First-principles data

4H-SiC (space group P63mc), P on Si's site next to interstitial C, in its lowest form at each charge by DFT (r2SCAN) (remark: not checked against measurements) → Ω$_{rel}$ for q = -1 with E$_F$ at the valence-band maximum 10.4 Å³, Ω$_{rel}$ for q = -1 with E$_F$ at the conduction-band minimum 10.0 Å³, dΔE_f/dε for (001) in-plane biaxial strain (positive in tension), q = -1, ε$_F$ = 0 at the VBM -339 meV/%, strain derivative of the defect formation energy for uniaxial stress along [100] (tensile strain positive), charge state -1, E$_F$ at the VBM, minimum over defect orientations -234 meV/%, maximum strain derivative of the defect formation energy over orientations, uniaxial tension along [100], charge state -1, Fermi level at the VBM 61 meV/%